K2BaRhO4 in I-4m2, No. 119 / r²SCAN / spacing between the uppermost valence band and the next one of like spin 0.28 eV
CsFePaO5 in C2/c / r²SCAN+U / spacing between the uppermost valence band and the next one of like spin 0.04 eV
CaCm2Te4 in P2/m / r²SCAN+rVV10 / spacing between the uppermost valence band and the next one of like spin 0.00 eV
FrVS3 in P-1, No. 2 / r²SCAN+rVV10 / spacing between the uppermost valence band and the next one of like spin 0.25 eV
NaPtO(SO4) in C2/c, No. 15 / r²SCAN / spacing between the uppermost valence band and the next one of like spin 0.00 eV
BiFeVO5 in P-1, No. 2 / r²SCAN+U / spacing between the uppermost valence band and the next one of like spin 0.03 eV
Na2TlUCl6 in R3, No. 146 / r²SCAN+U / spacing between the uppermost valence band and the next one of like spin 0.00 eV / energy separation between the spin-up and spin-down valence-band maxima 2.40 eV
EuOF in R-3m, No. 166 / r²SCAN / spacing between the uppermost valence band and the next one of like spin 0.15 eV
Cs3MnO3 in P-1, No. 2 / r²SCAN / spacing between the uppermost valence band and the next one of like spin 0.01 eV
Ag2MnSnTe4 in I-42m, No. 121 / r²SCAN+rVV10 / spacing between the uppermost valence band and the next one of like spin 0.01 eV
CaZnMnF6 in P-31c / r²SCAN+U / spacing between the uppermost valence band and the next one of like spin 0.00 eV
C5H9N2O8Yb in C2221 / r²SCAN+rVV10 / spacing between the uppermost valence band and the next one of like spin 0.00 eV / energy separation between the spin-up and spin-down valence-band maxima 0.25 eV